Calculated properties

compound, symmetry, case, method, remark, result
alpha-Al₂O₃, #167, "substitutional Co impurity at the Al site (Co_Al), charge -2, spin 1, about C3 symmetry, nucleus: O with 4 Al at 1.81 to 2.08 Å, 4.23 Å from the atom with the most spin, mean of 3 alike", HSE, "the sign means little, as η is near 1", quadrupole coupling eQVzz/h of ¹⁷O 2.20 MHz; field-gradient asymmetry η 0.91
monoclinic O₂Zr, #14, "substitutional Rh impurity at the Zr site (Rh_Zr), charge +1, spin 1, about C1 symmetry, nucleus: O with 1 Rh at 1.91 Å and 2 Zr at 2.13 to 2.14 Å, 1.91 Å from the atom with the most spin, mean of 2 alike", r²SCAN on HSE06 geometries, -, quadrupole coupling eQVzz/h of ¹⁷O -6.14 MHz; net spin on the atom (in its Voronoi cell) 0.096 electrons
HfO2, Pca21, "C on O's site next to a vacancy of O, charge +1, spin 1/2, on the O site with 4 Hf at a mean 2.18 Å and the O site with 4 Hf at a mean 2.18 Å, about C1 symmetry, nucleus: O with 3 Hf at 2.03 to 2.13 Å, 2.78 Å from the atom with the most spin", r²SCAN on HSE06 geometries, this charge is never the stable one; the electron may be partly the host's own, quadrupole coupling eQVzz/h of ¹⁷O 1.44 MHz; net spin on the atom (in its Voronoi cell) 0.045 electrons
antiferrodistortive O₃SrTi, -, "substitutional Os impurity at the Ti site (Os_Ti), charge -1, spin 1/2, about C4h symmetry, nucleus: O with 2 Ti at 1.92 to 1.99 Å and 2 Sr at 2.66 to 2.71 Å, 4.4 Å from the atom with the most spin, mean of 8 alike", r²SCAN on HSE06 geometries, some of the distortion may be the host's own, quadrupole coupling eQVzz/h of ¹⁷O -0.88 MHz; net spin on the atom (in its Voronoi cell) 0.000 electrons
MgO, -, "substitutional Ni impurity at the Mg site (Ni_Mg), charge -1, spin 1/2, about D2h symmetry, nucleus: O with 5 Mg at 1.98 to 2.08 Å and 1 Ni at 2.26 Å, 2.26 Å from the atom with the most spin, mean of 2 alike", r²SCAN on HSE06 geometries, -, quadrupole coupling eQVzz/h of ¹⁷O -0.14 MHz; net spin on the atom (in its Voronoi cell) 0.004 electrons
ordered Hf₀.₅Zr₀.₅O₂, #7, "N-N pair (N_O–N_O), polar orthorhombic phase, Hf and Zr in alternate (001) planes, charge +3, spin 1/2, on the O site with 2 Hf and 1 Zr at a mean 2.11 Å and the O site with 2 Hf and 2 Zr at a mean 2.19 Å, about C1 symmetry, nucleus: O with 2 Hf at 2.04 to 2.15 Å and 1 Zr at 2.18 Å, 2.61 Å from the atom with the most spin", r²SCAN on HSE06 geometries, -, quadrupole coupling eQVzz/h of ¹⁷O 0.81 MHz; net spin on the atom (in its Voronoi cell) 0.026 electrons
α-quartz O₂Si, #154, "substitutional Tc impurity at the Si site (Tc_Si), charge 0, spin 1/2, about C2 symmetry, nucleus: O with 1 Si at 1.62 Å and 1 Tc at 1.85 Å, 1.85 Å from the atom with the most spin, mean of 2 alike", r²SCAN on HSE06 geometries, the ground state is unsure, quadrupole coupling eQVzz/h of ¹⁷O -4.06 MHz; net spin on the atom (in its Voronoi cell) 0.064 electrons
hafnon (HfO₄Si), -, "substitutional Co impurity at the Hf site (Co_Hf), charge 0, spin 5/2, about Cs symmetry, nucleus: O with 1 Si at 1.62 Å, 1 Co at 2.10 Å and 1 Hf at 2.10 Å, 2.1 Å from the atom with the most spin, mean of 2 alike", r²SCAN on HSE06 geometries, -, quadrupole coupling eQVzz/h of ¹⁷O 3.44 MHz; net spin on the atom (in its Voronoi cell) 0.156 electrons
β-Ga₂O₃, -, "Ti-Ca pair (Ti_Ga–Ca_Ga), charge +1, spin 1/2, on the Ga site with 6 O at a mean 2.00 Å and the Ga site with 6 O at a mean 2.00 Å, about C1 symmetry, nucleus: O with 3 Ga at 1.86 to 1.95 Å, 2.76 Å from the atom with the most spin", r²SCAN on HSE06 geometries, -, quadrupole coupling eQVzz/h of ¹⁷O 6.18 MHz; net spin on the atom (in its Voronoi cell) 0.059 electrons
rutile SnO2, P42/mnm, "Al on Sn's site next to Ta on Sn's site, charge +1, spin 1/2, about Cs symmetry, nucleus: O with 1 Al at 2.03 Å and 2 Sn at 2.21 to 2.25 Å, with the most spin", r²SCAN on HSE06 geometries, -, quadrupole coupling eQVzz/h of ¹⁷O -8.76 MHz; net spin on the atom (in its Voronoi cell) 0.684 electrons
cubic Y2O3, Ia-3, "N on O's site next to a vacancy of O, charge 0, spin 1/2, about C1 symmetry, nucleus: O with 4 Y at 2.18 to 2.35 Å, 6.21 Å from the atom with the most spin", r²SCAN on HSE06 geometries, -, quadrupole coupling eQVzz/h of ¹⁷O -0.86 MHz; net spin on the atom (in its Voronoi cell) 0.011 electrons
OZn, -, "Cu-Al pair (Cu_Zn–Al_Zn), charge +1, spin 1/2, about Cs symmetry, nucleus: O with 1 Al at 1.77 Å, 2 Zn at 2.01 to 2.02 Å and 1 Cu at 2.18 Å, 2.18 Å from the atom with the most spin", r²SCAN on HSE06 geometries, -, quadrupole coupling eQVzz/h of ¹⁷O 1.01 MHz; net spin on the atom (in its Voronoi cell) 0.007 electrons
monoclinic GaInO₄Zn, #10, "Zn-Li pair (Zn_Ga–Li_Zn), Ga and Zn ordered in rows, charge -1, spin 1/2, about C1 symmetry, nucleus: O with 2 Ga at 1.85 to 1.90 Å and 1 Zn at 1.99 Å, 2.83 Å from the atom with the most spin", r²SCAN on HSE06 geometries, -, quadrupole coupling eQVzz/h of ¹⁷O 5.60 MHz; net spin on the atom (in its Voronoi cell) 0.035 electrons
ZrSiO4, I41/amd, "F on O's site next to a vacancy of Zr, charge 0, spin 1/2, about C1 symmetry, nucleus: O with 1 Si at 1.61 Å and 2 Zr at 2.15 to 2.28 Å, 2.72 Å from the atom with the most spin", PBEsol on HSE06 geometries, "this charge is never the stable one; the sign means little, as η is near 1", quadrupole coupling eQVzz/h of ¹⁷O -2.07 MHz
4H-CSi, #186, "O-Sc pair (Oᵢ–Sc_Si), 4H polytype, charge 0, spin 1/2, on the quasi-cubic site of Si, about Cs symmetry, nucleus: O with 1 C at 1.36 Å, 1 Si at 1.66 Å and 1 Sc at 2.03 Å, part of the defect, 1.36 Å from the atom with the most spin", r²SCAN on HSE06 geometries, -, quadrupole coupling eQVzz/h of ¹⁷O 8.66 MHz; net spin on the atom (in its Voronoi cell) 0.076 electrons
c-In₂O₃, -, "vacancy-Hf pair (V_In–Hf_In), charge -1, spin 1/2, on the In site with 6 O at a mean 2.18 Å and the In site with 6 O at a mean 2.19 Å, about C1 symmetry, nucleus: O with 4 In at 2.16 to 2.22 Å, 2.66 Å from the atom with the most spin", DD-PBE0 on HSE06 geometries, "this charge is never the stable one; the sign means little, as η is near 1", quadrupole coupling eQVzz/h of ¹⁷O -1.37 MHz
anatase O₂Ti, #141, "N-Al pair (N_O–Al_Ti), charge +1, spin 1/2, about Cs symmetry, nucleus: O with 1 Al at 1.89 Å and 2 Ti at 1.90 to 1.96 Å, 2.66 Å from the atom with the most spin, mean of 2 alike", r²SCAN on HSE06 geometries, -, quadrupole coupling eQVzz/h of ¹⁷O -0.90 MHz; net spin on the atom (in its Voronoi cell) 0.014 electrons
hexagonal La₂O₃, #164, "vacancy-N pair (V_La–N_O), charge -3, spin 1/2, on the O site with 6 La at a mean 2.73 Å, about C1 symmetry, nucleus: O with 4 La at 2.36 to 2.44 Å, 4.72 Å from the atom with the most spin", r²SCAN on HSE06 geometries, -, quadrupole coupling eQVzz/h of ¹⁷O -0.28 MHz; net spin on the atom (in its Voronoi cell) 0.024 electrons